First-principles data

Compound & Space group & Case & Functional & Lattice strain Δd/d_0 of the (0001) planes [%] \\
\hline
ScBi2AlO6 & R3 & +1% biaxial strain in the (0001) plane & GGA-PBE & -0.418 \\
NbBSi2 & R3m & +3% biaxial strain in the (0001) plane & GGA-PBEsol & -2.326 \\
α-bismuth & - & -0.75% biaxial strain in the (0001) plane & GGA-PBEsol & 0.869 \\
ZrTi3N4 & R-3m & -1.6% biaxial strain in the (0001) plane & GGA-PBEsol & 1.250 \\